First-principles data

Cs₂TiWN₄ (No. 82); r²SCAN+SOC; atomic volume: 20.2 Å³ per atom
Rb₂LiAlH₆ (No. 225); PBEsol; orientationally averaged effective hole mass (harmonic average): 0.601 m0; G_VRH: 21.53 GPa; E_Hill: 52.29 GPa; Poisson's ratio (Voigt–Reuss–Hill average): 0.214; longitudinal sound speed in the polycrystalline material: 4.629 km/s
IrCo₄Ni₂ (No. 160), under biaxial strain of -3% in the (0001) plane; r2SCAN; out-of-plane strain ε_⊥ for the (0001) orientation: 1.839 %
CoPdNi (No. 44), under biaxial strain of -0.8% in the (001) plane; MACE-MPA-0 (machine-learned potential); strain-induced change in total energy: 1.532 meV/atom; average in-plane stress (tensile positive): -2.423 GPa